Simulation summary

Task: estimate the HSE result for the (010) surface of MgBeCd2Te4 in Cm (8.8 Å film).
Answer: electron affinity 3.2 eV

Task: estimate the r²SCAN result for Cu3AgCd2I8 in C2.
Answer: hole effective mass mh* harmonically averaged over directions 0.739 m_0 and alloy formation enthalpy from the I-42m parent compounds Ag2CdI4 and Cu2CdI4 2.260 meV/atom

Q: What does r2SCAN+SOC give for TaIrZn2 in F-43m?
A: The formation enthalpy is -0.3 eV atom⁻¹.

Task: estimate the DFT-LDA result for a Ni-for-Au substitution (next to 1 Au, 4 Bi, 4 Cu and 1 Sn) in Au2Cu2SnBi in I4mm (1 in 10) (remark: doubtful: it includes the strain energy of another functional's geometry).
Answer: substitutional energy 0.4 eV

Q: What does r²SCAN give for a neutral Ca-on-Ni antisite defect in CaNi2In2 in I4/mmm (25-atom cell, from the pure elements) (remark: doubtful: the cell, or its vacuum, may be too small for this result)?
A: The E_form is 1.0 eV.

Task: estimate the HSEsol result for Cl substituting for B in WB in C2/c (1 in 14).
Answer: electronic DOS in a window of about ±0.4 eV centered on the Fermi energy 0.278 states/eV per atom

Q: What does r²SCAN give for Cs2K2ZnBiSb in R3m?
A: The volume is 48 A^3/atom.

Q: What does PET-OMAD-S (machine-learned potential) give for a neutral H interstitial in Zr4GeP2 in P21/m (28-atom cell, from the pure elements)?
A: The E_form is -1.0 eV.

Task: estimate the r²SCAN result for a Li-for-Cu substitution (site 2 of 3) in Co2NiCu3Al6 in P1 (1 in 9) (remark: doubtful).
Answer: total magnetic moment per cell 3.713 μB

Q: What does r²SCAN give for the KTaN2 (110) surface in I-42d (6.1 Å film)?
A: The specific surface energy is 1.8 J/m².

Q: What does r²SCAN give for the BaIrGeO6 (11-20) surface in P312 (5.1 Å film) (remark: not the ground state)?
A: The VBM depth below vacuum is 6.4 eV.

Q: What does GGA-PBEsol give for a (110) slab of TaPd2Zn (about 8 Å thick, with Pt for the outermost Pd)?
A: The average nearest-neighbor distance ⟨dNN⟩ is 2.672 Å, the height difference Δz between the highest and lowest atoms is 6.311 Å and the substituent–host nearest-neighbor distance in the film is 2.653 Å.